Simulation summary

When a (131)-oriented Pr3AsO6 surface in Cmc21 is calculated with r2SCAN meta-GGA, the specific surface energy is 0.87 J/m^2.
We ran r2SCAN meta-GGA on a (101)-oriented BiCuCl2F2 surface in C2/c (remark: perhaps lowered by a distortion) and found that its specific surface energy is 0.13 J/m^2.
When the (0001) surface of Ni7Cu4Zn in P63 is calculated with r2SCAN meta-GGA, the specific surface energy is 1.56 J/m^2.
When a (010)-oriented ZnInSnN3 surface in Cc is calculated with r2SCAN+rVV10, the specific surface energy is 1.65 J/m^2.
When a (0001)-oriented Li2Zr3Ta2C4N2 surface in R-3m is calculated with r2SCAN meta-GGA, the specific surface energy is 0.52 J/m^2.
When the (001) surface of Cs2CaH4 in I4/mmm is calculated with r2SCAN+rVV10, the specific surface energy is 0.17 J/m^2.
When a (310)-oriented La3NBr3 surface in I4132 is calculated with r2SCAN+rVV10, the specific surface energy is 0.63 J/m^2.
We ran r2SCAN+rVV10 on a (100)-oriented ordered SbTe0.5Se1.5 surface in P1 and found that its specific surface energy is 0.14 J/m^2.
We ran r2SCAN meta-GGA on the (100) surface of Hf2Ti6N7 in Fm-3m and found that its specific surface energy is 1.63 J/m^2.
When the (121) surface of CaRuO4 in Pbcn is calculated with r2SCAN+rVV10, the specific surface energy is 0.78 J/m^2.
When a (100)-oriented CdInAsTe surface in Pmn21 is calculated with r2SCAN meta-GGA, the specific surface energy is 0.40 J/m^2.
We ran r2SCAN meta-GGA on a (01-12)-oriented AgAu2 surface in P-3m1 and found that its specific surface energy is 0.96 J/m^2.
We ran r2SCAN+U on a (110)-oriented ordered Ba0.25Sr2.75Fe2O6 surface in C2/m and found that its specific surface energy is 0.88 J/m^2.
We ran r2SCAN+rVV10 on a (01-11)-oriented MgZnGe2Te5 surface in P3m1 and found that its specific surface energy is 0.28 J/m^2.
When a (0001)-oriented CsSc2PaS4 surface in R-3m is calculated with DFT (PBEsol), the specific surface energy is 0.36 J/m^2.
When a (111)-oriented ordered Sn0.025Ge0.625Si0.35 surface in P-4 is calculated with r2SCAN meta-GGA, the specific surface energy is 1.25 J/m^2.